DFT results

Al3BAs4 in Amm2, orthorhombic
functional: HSEsol
calculated band gap: 1.16 eV